[PBEsol+SOC] Fe4Ga4SiGe [#12] (remark: not the ground state): density of electronic states g(E) within roughly 0.4 eV on either side of the Fermi level = 0.809 states/eV per atom, largest local spin magnetic moment μ_spin = 1.607 Bohr magnetons, largest magnitude of the atomic orbital moment μ_L = 0.065 Bohr magnetons
[r²SCAN] Zr2NiAl8 [#123]: density of electronic states g(E) within roughly 0.4 eV on either side of the Fermi level = 0.356 states/eV per atom
[r²SCAN] InAu2Sb [#1]: density of electronic states g(E) within roughly 0.4 eV on either side of the Fermi level = 0.373 states/eV per atom
[OFR2] Zr2Fe2Al [#12]: density of electronic states g(E) within roughly 0.4 eV on either side of the Fermi level = 0.837 states/eV per atom
[r2SCAN+D3(BJ)-ATM] YLuH4 [#129], 2:2 superlattice: density of electronic states g(E) within roughly 0.4 eV on either side of the Fermi level = 0.193 states/eV per atom
[optB86b-vdW] MgZnY4Sc2N2 [I4/mmm]: density of electronic states g(E) within roughly 0.4 eV on either side of the Fermi level = 0.699 states/eV per atom
[WC] ZrTi2Ag3Zn3In3 [#35]: density of electronic states g(E) within roughly 0.4 eV on either side of the Fermi level = 0.533 states/eV per atom
[HSE06] Zr4S2Se5Te [#156], at the lattice parameters of Sn4S2Se5Te: density of electronic states g(E) within roughly 0.4 eV on either side of the Fermi level = 0.147 states/eV per atom